DFT results

rhombohedral Hf2WGa3 (R-3m, #166) by GGA-PBEsol → C33 291.7 GPa, C44 108.2 GPa, Poisson's ratio (Voigt–Reuss–Hill average) 0.261, longitudinal wave speed cL in a polycrystal 4.754 km s⁻¹, polycrystalline transverse sound velocity 2.706 km s⁻¹, ΘD (elastic) 349.8 K